First-principles data

## Co2Cu3NiAl6 (space group Pm)
WC results
N(E) within ~0.4 eV of E_F: 0.385 states/eV per atom

## monoclinic Sn2AsTeSe3 (space group C2)
vdW-DF-C09 results
N(E) within ~0.4 eV of E_F: 0.338 states/eV per atom

## Mg4BC (space group P-3m1), P-3m1 order with 100% unlike pairs
HSE12s results
N(E) within ~0.4 eV of E_F: 0.258 states/eV per atom

## monoclinic CrV2TiN4 (space group P2/m)
PBEsol results
N(E) within ~0.4 eV of E_F: 0.684 states/eV per atom
spin polarisation in the vicinity of the Fermi level: 20.71 %
maximum local spin moment: 1.994 Bohr magnetons

## triclinic C6H12AgN2O8 (space group P-1), (001) biaxial strain, ε = -2.4%
HSE06+D3(BJ) results
N(E) within ~0.4 eV of E_F: 0.096 states/eV per atom

## Zr3Ni4Ge4 (space group Immm), +4.5% shear strain between [100] and [010]
r2SCAN results
N(E) within ~0.4 eV of E_F: 0.407 states/eV per atom
E(ε) − E(0): 10.94 meV/atom
shearing stress (τ): 5.203 GPa

## orthorhombic PtFeBaP2 (space group F222), -3% strain applied along the [110] axis
r2SCAN results
N(E) within ~0.4 eV of E_F: 0.595 states/eV per atom
maximum local spin moment: 2.333 Bohr magnetons

## orthorhombic Au2Ni (space group Cmmm), ordered, space group Amm2
WC results
remark: doubtful
N(E) within ~0.4 eV of E_F: 1.298 states/eV per atom

## triclinic Pb2Rb2KCl8 (space group P-1)
PBEsol results
remark: doubtful: the average over energy may be far from the value at the Fermi level itself, and can even change the other way
N(E) within ~0.4 eV of E_F: 0.312 states/eV per atom

## MnCoO4 (space group P21)
optB88-vdW results
remark: doubtful
N(E) within ~0.4 eV of E_F: 0.521 states/eV per atom
spin polarisation in the vicinity of the Fermi level: 70.15 %
maximum local spin moment: 2.673 Bohr magnetons

## monoclinic WTaO5 (space group C2/c)
GAM results
remark: doubtful: it relaxed to a cell whose proportions differ from the given one's by over 8%
N(E) within ~0.4 eV of E_F: 0.550 states/eV per atom

## triclinic MoCuSe4 (space group P-1)
HSE06 results
N(E) within ~0.4 eV of E_F: 0.373 states/eV per atom

## tetragonal Pt9MnZr2 (space group P4/mmm)
WC results
N(E) within ~0.4 eV of E_F: 0.542 states/eV per atom
spin polarisation in the vicinity of the Fermi level: 20.40 %
maximum local spin moment: 4.005 Bohr magnetons

## tetragonal Pd8Mn (space group I4/mmm), alternating spin-up and spin-down (001) planes
HSE06 results
N(E) within ~0.4 eV of E_F: 0.649 states/eV per atom
maximum local spin moment: 4.480 Bohr magnetons

## trigonal Al10WTi (space group P312)
PBEsol results
N(E) within ~0.4 eV of E_F: 0.500 states/eV per atom
spin polarisation in the vicinity of the Fermi level: -4.47 %
shear modulus (VRH average): 70.06 GPa
E_VRH: 174.5 GPa
single-crystal elastic constant C11: 191.7 GPa
single-crystal elastic constant C12: 81.80 GPa

## orthorhombic Al6NbTi (space group Cmme)
PBEsol results
N(E) within ~0.4 eV of E_F: 0.313 states/eV per atom

## orthorhombic CuPd3Mg4 (space group Cmmm)
LDA results
N(E) within ~0.4 eV of E_F: 0.355 states/eV per atom

## zeta phase Zn13Fe, (001) biaxial strain, ε = +2.4%
PBEsol results
N(E) within ~0.4 eV of E_F: 0.286 states/eV per atom
avg. in-plane stress (+ = tension): 3.968 GPa

## orthorhombic Sn4CoLa (space group Cmcm)
r2SCAN results
N(E) within ~0.4 eV of E_F: 0.578 states/eV per atom

## tetragonal Ti5GeSi2 (space group I4/mcm)
r2SCAN results
N(E) within ~0.4 eV of E_F: 0.978 states/eV per atom

## monoclinic W2ZrHfC2N2 (space group C2/m), in the HfZrTi2C2N2 lattice
HSE06 results
N(E) within ~0.4 eV of E_F: 0.313 states/eV per atom

## hexagonal Al4Hf5 (space group P6_3/mcm)
HSE06 results
N(E) within ~0.4 eV of E_F: 0.601 states/eV per atom

## rhombohedral Nb8TaZr3 (space group R3m), in the Zr3TaCr8 lattice
HSE06 results
N(E) within ~0.4 eV of E_F: 0.781 states/eV per atom

## orthorhombic PbSnPt10 (space group Pmmm)
HSE06 results
N(E) within ~0.4 eV of E_F: 0.586 states/eV per atom